First-principles data

At the r2SCAN level, Ca₂Rh₄GaSn₃ in P-4m2, #115 shows a field gradient Vzz (Ca) of 0.63 ×10²¹ V/m², a field gradient's asymmetry (Ca) of 0.08, a quadrupole coupling size (Ca) of 0.618 MHz, a highest NQR line (Ca) of 0.132 MHz, a field gradient Vzz (Ga) of -0.83 ×10²¹ V/m² and a field gradient's asymmetry (Ga) of 0.00.